Computed values

- bare (0001) face of ruthenium, reaction Co(iPr-amd)2 → C16H33CoN4* + H* (by C-H scission; Co(iPr-amd)2 = bis(N,N'-diisopropylacetamidinato)cobalt), 1.57 nm² slab cell, gas phase at 10 Pa: transition-state theory on r²SCAN+rVV10 (remark: this method missed its lab check on sticking probabilities) lg(k_rev/s⁻¹), T = 250 °C 7.0, log10 of the reactive sticking coefficient at 250 °C 0.0
- TiN(100) (clean surface), reaction W(CO)6 → W(CO)5* + CO* at a full inhibitor layer of aniline (bound by aniline → C6H6N* + ½ H2; 4.5 per nm²), 1.78 nm² slab cell, gas phase at 10 Pa: transition-state theory on r²SCAN+rVV10 (remark: not checked against measurements; an unconfirmed saddle; with estimated vibrations) lg(k_rev/s⁻¹), T = 250 °C 2.2
- bare Mo(110), reaction Ru(acac)2(CO)2 → Ru(acac)(CO)2* + acac* (Ru(acac)2(CO)2 = bis(acetylacetonato)dicarbonylruthenium), 1.54 nm² cell, gas at 10 Pa: transition-state theory on r²SCAN+rVV10 (remark: this method missed its lab check on sticking probabilities; a higher saddle may lie on the way; a lower path may exist; a structure isn't fully relaxed; an unconfirmed saddle; the saddle may be that of another motion; with estimated vibrations) lg(k_rev/s⁻¹), T = 250 °C 4.2, log10 of the reactive sticking coefficient at 250 °C 0.0
- bare (110) face of tungsten, reaction MoO2Cl2 → MoOCl2* + O* at a full inhibitor layer of aniline (bound by aniline → C6H6N* + ½ H2; 2.7 per nm²), 1.48 nm² slab cell, gas phase at 10 Pa: transition-state theory on rev-vdW-DF2//r²SCAN+rVV10 (remark: not checked against measurements; a higher saddle may lie on the way; from a constrained structure, not a true saddle; other bonds change too; with estimated vibrations) lg(k_rev/s⁻¹), T = 400 °C 12.2, log10 of the forward turnover frequency in s⁻¹ at 400 °C, neglecting the reverse reaction 4.2
- bare Cu(111), reaction [C5HF6O2]* + HfCl4 → Cl* + [C5HF6O2]HfCl3* at a full inhibitor layer of hexafluoroacetylacetone (enol) (bound by Hhfac → C5HO2F6* + ½ H2; 2.7 per nm²), 1.48 nm² cell, gas at 10 Pa: transition-state theory on r²SCAN+rVV10 (remark: not checked against measurements; a higher saddle may lie on the way; a product has no bond to the surface, and might desorb; from a constrained structure, not a true saddle; the top may be a constrained point on the way into the layer; with estimated vibrations) lg(k_rev/s⁻¹), T = 250 °C -2.7
- amorphous HfO2 with 6.7 OH per nm², reaction [C2H5O]* + Hf(NEtMe)4 → NEtMe* + [C2H5O]Hf(NEtMe)3 (Hf(NEtMe)4 = tetrakis(ethylmethylamido)hafnium) at a full inhibitor layer of ethanol (bound by EtOH + OH* → C2H5O* + H2O; 5.9 per nm²), less one molecule per cell,, 1.19 nm² cell, gas at 10 Pa: transition-state theory on ωB97M-V//r²SCAN+rVV10 (remark: not checked against measurements; from a constrained structure, not a true saddle; one patch of a glass that a learned potential made; with estimated vibrations) lg(k_rev/s⁻¹), T = 250 °C -1.0, log10 of the reactive sticking coefficient at 250 °C -17.3
- methyl-terminated amorphous SiO₂ with residual OH (2.8 Si-CH₃ and 1.4 OH per nm²), a model of SiOCH, reaction O-H* + NiCp2 → O-Ni(C5H5)* + CpH (NiCp2 = bis(cyclopentadienyl)nickel), 1.45 nm² slab cell, gas phase at 10 Pa: transition-state theory on optB88-vdW//r²SCAN+rVV10 (remark: r2SCAN+rVV10 missed its lab check on sticking probabilities; its electronic state is in doubt; one patch of a glass that a learned potential made; the slab may have a lower form) lg(k_rev/s⁻¹), T = 250 °C 8.4